First-principles data

PET-OMat-S (machine-learned potential) gives Ta$_{3}$MoSi$_{2}$ in Fmm2, #42 a bulk modulus of 217 GPa. r²SCAN predicts that the HfTi$_{2}$Si$_{2}$ (1 0 1) surface in P4/mbm, #127 (9.0 Å thick film) has a work function of 3.7 eV. GGA-PBEsol predicts that Cu2CdSiTe4 in Aem2 has a volume of 28 Å³ per atom. GGA-PBEsol predicts that a substitutional lead impurity at the silver site in TiMo$_{5}$IrAg in Pmm2, #25 (1 of 4 replaced) has a substitution energy of 0.3 eV.